AgLiS in Cmcm, (100) surface plane, 4.5 Å film / LDA / ionisation energy: 5.7 eV